Computed values

BaNbO6SrY(110) (#216) by DFT-r2SCAN → surface energy 1.42 J/m2